First-principles data

formula & system & method & remark & Arrhenius parameter E$_a$ for the rate constant from the adsorbed state at 250 °C [eV] & log10 of the first-order rate constant for reaction of the adsorbed species, in s⁻¹, at 250 °C & log10 γ (γ = reaction probability per collision) at 250 °C \\
\hline
OH-terminated amorphous Al$_2$O$_3$ (7.2 OH nm⁻²) & reaction O-H* + AsH3 → O-AsH2* + H2, cell footprint 1.11 nm², gas pressure set to 10 Pa & transition-state theory on HSE06-D3(BJ)//r2SCAN+rVV10 & r2SCAN+rVV10 missed its lab check on sticking probabilities; a lower path may exist; one patch of a glass that a learned potential made; the slab has a lower form & 1.92 & -7.4 & -18.9 \\